SrHfS2 (P63/mmc) by r²SCAN -> mass density 6.59 g/cm³, formation energy ΔEcp relative to the most competing phases 238 meV/atom, cohesive energy Ec 5.36 eV atom⁻¹
CaAl2ThO6 (Pmc21) by r²SCAN -> cell volume per atom 10.6 Å^3/atom
U2N2BrCl (P4mm) by r²SCAN -> mass density 8.87 g/cm³, formation energy ΔEcp relative to the most competing phases -2 meV/atom, cohesive energy Ec 5.79 eV atom⁻¹, total DOS at the Fermi energy 0.21 per eV per atom
tetragonal GeS2 (I-42d) by r²SCAN+rVV10 -> mass density 3.25 g/cm³, formation energy ΔEcp relative to the most competing phases -118 meV/atom, cohesive energy Ec 3.80 eV atom⁻¹ [experimental value: GeS2 (orthorhombic, Fdd2): density = 2.94 g/cm³ (287 K); GeS2 (phase not stated): cohesive energy = 3.63 eV per atom (heats of formation)]
AlSe (R3m) by r²SCAN+D4 -> mass density 3.50 g/cm³, formation energy ΔEcp relative to the most competing phases 9 meV/atom
ZnPtF6 (R-3) by PBE0 -> ΔHf -1.89 eV atom⁻¹
Si: silicon with 2 B and 1 F added, and 1 Si removed, in charge state −1, structure a1487e by r²SCAN -> total energy change from the initial state -1.83 eV
Si, doped with 10^17.25 cm⁻³ Ga, grown at 1200 °C by r²SCAN -> log10 p (cm^-3) 17.21
TiRu2Ge2 (P4/mmm) by r²SCAN -> cell volume per atom 15.4 Å^3/atom
LiBiOCl2 (P4/nmm), (001) slab by r²SCAN+rVV10 -> semilocal ionization energy 7.43 eV, E_vac − E_CBM (semilocal DFT) 4.42 eV
PdSeO4 (C2/c), H interstitial (H_i) by r²SCAN, against HSE06's band edges -> defect donor level below the conduction band edge 2.16 eV, Hi acceptor level above the VBM 3.31 eV, depth ΔE of the deepest defect level from the closer of Ec and Ev 1.14 eV
SmCu4Al8 (I4/mmm) by r²SCAN -> cell volume per atom 15.1 Å^3/atom